Computed values

[HSE] Cu2O in Pn-3m: calculated E_gap = 1.78 eV [expt.: band gap = 2.17 eV (0 K, direct)]
[HSE] Sn2SSe3, sheet: calculated E_gap = 1.67 eV
[PBE0@PBE] monoclinic ordered Sn0.125Ge0.125Si0.75 in Cm, +1.6% (010) biaxial strain: calculated E_gap = 1.37 eV
[r²SCAN] ScAlO3 in Cm, -0.8% uniaxial strain along [100]: calculated E_gap = 3.60 eV
[GW (G₀W₀@PBEsol)] trigonal ordered Ge0.75Si0.25 in P3m1: calculated E_gap = 0.70 eV
[GGA-PBE] Mn6RuPtN2 in P4/mmm (remark: doubtful): calculated E_gap = 0.00 eV
[GGA-PBEsol] Ga2Se3 in R-3c, at 0.5 GPa: calculated E_gap = 0.00 eV [expt.: Ga2Se3 (β, Cc) at ambient pressure: band gap = 2.04 eV (77 K, indirect, electroabsorption)]
[GGA-PBEsol] MgZnGeO4 in Imma, -2% uniaxial strain along [100]: calculated E_gap = 1.84 eV
[AM05] cubic NaH in Fm-3m: calculated E_gap = 3.67 eV
[GW (G₀W₀@PBE)] trigonal InAl2Sb3 in P3m1, +1.5% [1-100] uniaxial strain: calculated E_gap = 0.85 eV
[GGA-PBEsol] orthorhombic K2CuAs in Cmcm, under 1.5 GPa: calculated E_gap = 1.10 eV
[optB88-vdW] monoclinic TaZr3Si2Ge2 in Pm: calculated E_gap = 0.00 eV
[rVV10] trigonal BiGe2SbTe5 in P3m1: calculated E_gap = 0.46 eV
[GGA-PBEsol] AuInH4 in Cmmm, at 4.5 GPa: calculated E_gap = 0.00 eV
[GGA-PBEsol] tetragonal ordered Sn0.125Si0.875 in I-42m: calculated E_gap = 0.37 eV
[WC] cubic KNbO3, (110) biaxial strain, ε∥ = -2.25%, ε⊥ = 0: calculated E_gap = 1.52 eV